Computed values

Crystal & Symmetry & System & Theory & Remark & Result \\
\hline
L12 LaSn3 & Pm-3m & r2SCAN structure & HSE06 & - & ⟨v$_{F}$⟩ 11.1 ×10⁵ m/s \\
H-terminated Si(001)-(2×1) except at the reaction site & - & reaction SiH2Cl* → SiH* + HCl(g) (elimination from an adsorbed fragment; the group's Cl leaves with one of its own H atoms) at the two atoms of one dimer (Ge-SiH2Cl and Ge-H), lateral cell area of 2.36 nm² & transition-state theory on rev-vdW-DF2//r2SCAN+rVV10 & not checked against measurements & log10(k/s⁻¹) from the start of the reaction path at 400 °C -5.8; log10(k/s⁻¹) from the start of the reaction path at 600 °C -1.3; log10(k/s⁻¹) from the start of the reaction path at 800 °C 1.6; log10(k/s⁻¹) from the start of the reaction path at 1000 °C 3.5 \\
isolated P⁰–Mo⁰ atom pair & - & zero of energy at infinitely separated atoms, lowest electronic state obtained & scalar-relativistic LDA & not checked against measurements & E$_{int}$ at R = 1.1 Å 64.79 eV; E$_{int}$ at R = 1.2 Å 39.86 eV; E$_{int}$ at R = 1.3 Å 24.10 eV; E$_{int}$ at R = 1.4 Å 13.41 eV; E$_{int}$ at R = 1.5 Å 6.302 eV; E$_{int}$ at R = 1.6 Å 1.624 eV \\
Ga$_{2}$O$_{3}$ in the amorphous state & - & O atom (bonded to 3 Ga; 2.71 Å from the defect) at interstitial H (charge +1; as a hydroxyl; nearest metals Ga at 2.5 Å, Ga at 2.6 Å, Ga at 2.6 Å, Ga at 3.2 Å and Ga at 3.3 Å) & LAK on r2SCAN geometries & such values missed their lab check; a learned potential made the glass & ¹⁷O quadrupole coupling C_Q (eQV_zz/h) 5.75 MHz \\
gaseous GaMe2(SiCl3) & - & name: dimethyl(trichlorosilyl)gallium & binary-encounter-Bethe (BEB) theory on Hartree-Fock orbitals with an ωB97M-V threshold & not checked against measurements & maximum total electron-impact ionization cross section 20.4 Å²; electron energy E$_{max}$ at peak ionization cross section 72 eV \\
the gas-phase reaction MoHCl3(thf)2 → MoCl2(thf)2 + HCl & - & thf: tetrahydrofuran & ωB97M-V//PBE0-D3(BJ) & not checked against measurements; the products need a change of spin & ΔH‡_298K for a single step 175.6 kJ/mol; Gibbs free energy of activation at 298 K and 1 bar (one step) 168 kJ/mol; Gibbs free energy of activation at 500 K and 1 bar (one step) 165 kJ/mol; Gibbs free energy of activation at 700 K and 1 bar (one step) 163 kJ/mol \\
H adsorbed on clean Ge(100)-p(2×2) with tilted dimers, 9.4 atoms/nm² & - & A = 1.28 nm² per surface cell & r2SCAN+rVV10 & a rebuilt layer, which a real surface needn't reach & broken backbonds per supercell 2 \\
Ni(CH$_{3}$CH(CH$_{3}$)NCHCHNC(CH$_{3}$)CH$_{3}$)* → Ni* + CH$_{3}$CH(CH$_{3}$)NCHCHNC(CH$_{3}$)CH$_{3}$* on NiAl(110) (mixed Al/Ni termination) & - & - & harmonic transition-state theory on r2SCAN+rVV10//rev-vdW-DF2 & the same calculation in rev-vdW-DF2 missed its lab check on barriers; an earlier saddle may be higher; the saddle is mainly another motion than the bond's breaking & decadic logarithm of the forward rate coefficient in s⁻¹ at 200 °C 6.2; decadic logarithm of the forward rate coefficient in s⁻¹ at 300 °C 7.1; decadic logarithm of the forward rate coefficient in s⁻¹ at 400 °C 7.8; base-10 logarithm of the per-site reverse rate constant in s⁻¹ at 300 °C and unit coverages 9.8 \\
t-ZrO$_{2}$:In (P42/nmc) with 6.25% In on the cation sublattice and 1.56% charge-compensating V_O on the O sublattice & - & in-plane lattice fixed to the polar phase's (001) plane at 0% biaxial strain, most stable orientation of this phase, one Zr$_{30}$In$_{2}$O$_{63}$ special quasirandom structure & HSE06 on r2SCAN+rVV10 geometries & not checked against measurements & calculated E$_{gap}$ (counting any defect levels) 5.15 eV \\
gas-phase ion-pair formation e⁻ + RuMe → Ru⁺ + CH3⁻ + e⁻ & - & - & B2GP-PLYP-D3(BJ)//ωB97X-D3(BJ) & not checked against measurements; an atom's spin-orbit lowering may be too small & 0 K thermochemical threshold energy 9.42 eV \\
Si(OEt)4 adsorbed on Si(100)-(2×1), with one H on each dimer atom & - & molecular adsorption, coverage 0.85 nm⁻² & RPBE-D3//r2SCAN+rVV10 & not checked against measurements & adsorption energy (negative if bound) -0.57 eV \\
a-InGaZnO$_{4}$ cooled at a rate of 3 × 10¹² K/s & - & In atom (neighbours O at 2.10, 2.10, 2.21 and 2.21 Å; H at 1.85 Å; nearest metal Ga at 3.18 Å; 1.85 Å from the defect) at an O vacancy holding one H (charge +1; as H on metal; the missing O was bonded to 3 Ga; nearest metals Ga at 1.6 Å, Ga at 2.1 Å, Ga at 2.7 Å, Ga at 2.8 Å and In at 3.3 Å) & LAK on r2SCAN geometries & such values missed their lab check, which had only other elements; a learned potential made the glass; includes a lasting rearrangement of the glass & quadrupole coupling constant C_Q of ¹¹⁵In -182 MHz; η$_{Q}$ 0.80 \\
monoclinic (P21/c) ZrO2 with Gd on 6.25% of the cation sites and compensating vacancies on 1.56% of the O sites & - & clamped to the polar phase's (001) plane at 0% biaxial strain, in its own lowest orientation, one quasi-random Zr30Gd2O63 cell & HSE06 on r2SCAN+rVV10 geometries & not checked against measurements; 4f levels left out & highest occupied energy level vs. that of the ferroelectric Pca2_1 film, aligned on the anions -0.09 eV; conduction band edge relative to that of the polar Pca21 film, with levels aligned at the anions 0.11 eV \\
wurtzite AlN & P6$_{3}$mc, No. 186 & C$_{N}$–B$_{Al}$ pair, lowest-energy structure taken separately for each charge & HSE06 & not checked against measurements & relaxation volume of the defect with charge +2, electron chemical potential at the VBM -0.6 Å^3; relaxation volume in charge state +2 with the Fermi level at the conduction band minimum 13.4 Å^3; change in formation energy per unit tensile biaxial strain in the (001) plane for charge state +2 with the Fermi level at the valence band maximum 287 meV/%; minimum ∂E$_{form}$/∂ε over orientations, uniaxial tension along [100] with lateral relaxation, charge state +2, Fermi level at E$_{v}$ 70 meV/%; upper limit over orientations of the formation energy vs. tensile strain slope, uniaxial stress along [100], charge +2, Fermi energy at the valence band edge 166 meV/% \\
2H-phase WSe$_{2}$ (P63/mmc) with 12.5% substitution of Ta for W (dopant density 2.0×10²¹ cm⁻³) & - & bulk layered compound, periodic impurities in the neutral charge state, lattice vectors from r2SCAN+rVV10 before doping, SOC off & LAK on r2SCAN+rVV10 geometries & not checked against measurements & change in energy on doping of the lowest minority-spin level arising from the splitting of the conduction band edge 0.090 eV; spectral weight carried by the lowest level split from the bottom of the conduction band, for minority spin 78 %; doping-induced shift of the second-lowest level of the split conduction band edge (minority spin) 0.200 eV; minority-spin spectral weight of the second-lowest level of the split conduction band edge 15 % \\
elementary step RhCl(PF3)2* → Rh(PF3)2* + Cl* on H-covered Rh(111) with 12.7 preadsorbed H atoms per nm² & - & A = 1.57 nm² & RPBE//rev-vdW-DF2 & - & forward barrier E$_{a}$,fwd, referenced to the adsorbed reactant 0.27 eV; transition-state energy referenced to the vapor-phase reactant -0.90 eV; TS energy shift, covered minus clean surface, gas-referenced 0.72 eV \\
α-quartz SiO2 & P3221 & Al on Si's site next to As on Si's site, charge -1, spin 1/2, about C1 symmetry, nucleus: O with 1 As at 1.69 Å and 1 Al at 1.75 Å, 1.69 Å from the atom with the most spin & HSE06 & this charge is never the stable one & integrated p spin density inside the atomic PAW sphere 0.050 electrons \\
Ca$_{3}$Ag$_{2}$Al$_{7}$ & R-3m, No. 166 & crystal structure from r2SCAN & HSE06 + Boltzmann transport with a constant mean free path & the same calculation in r2SCAN missed its lab check; the mean Hall coefficient's sign depends on the scattering that is assumed & ordinary low-field Hall coefficient R$_{H}$ for B ∥ a at 295 K (negative for electrons) -0.388 ×10⁻¹⁰ m³/C; normal Hall coefficient at 295 K in a weak magnetic field parallel to c (negative for n-type conduction) 1.22 ×10⁻¹⁰ m³/C; ordinary ⟨R$_{H}$⟩ (295 K, B → 0, orientation average) 0.149 ×10⁻¹⁰ m³/C \\
4H-SiC & - & H$_{i}$–V$_{Si}$ pair, 4H polytype, charge -1, spin 1, on the hexagonal site of Si, about C3v symmetry, nucleus: Si with 4 C at 1.83 to 1.91 Å, 1.83 Å from the atom with the most spin, mean of 6 alike & r2SCAN on HSE06 geometries & the isotropic part lacks core polarization & A$_{iso}$(²⁹Si) 11.0 MHz; b(²⁹Si) (A∥ = a + 2b) -0.43 MHz \\
gaseous Ge2H4 & - & name: digermene & ωB97M-V without VV10//ωB97X-D3(BJ) & not checked against measurements & average static electronic dipole polarizability 12.3 Å^3 \\
(-111) face of β-ZrF$_{4}$ & - & reaction ZrBr2* + F* + HBr(g) → ZrBr3* + HF(g) at a top Zr atom (originally bonded to 6 F), A = 1.80 nm² per surface cell & rev-vdW-DF2//r2SCAN+rVV10 & not checked against measurements; a state may be metastable & reaction energy of the ligand uptake step 0.49 eV \\
the gas-phase dissociative ionization e⁻ + GeH2F2 → GeHF2⁺ + H + 2 e⁻ & - & - & B2GP-PLYP-D3(BJ)//ωB97X-D3(BJ) & not checked against measurements & 0 K thermochemical threshold energy 12.44 eV \\
gaseous SiCl2(CH2CH2CH3)(OSiH2OSiH2Cl) & - & - & ωB97X-D3(BJ) & - & molecular dipole moment 0.80 D \\
B4 ZnO & - & Hf$_{Zn}$ defect, net charge +2 per defect, number density 1 x 10^20/cm^3, scattering by free charge carriers excluded & PBEsol (partly with r2SCAN force constants) + T-matrix and Boltzmann transport & the same calculation in r2SCAN missed its lab check on dopants that give free carriers; the defect's scattering is probably a little low; the change in the bonds probably reaches beyond the atoms calculated; the longest shear waves are probably too slow & ⟨τ$_{ph}$-def⁻¹⟩ at 0.5 THz (IFC perturbation only) 0.50 ns⁻¹; ⟨τ$_{ph}$-def⁻¹⟩ at 1 THz (IFC perturbation only) 6.5 ns⁻¹ \\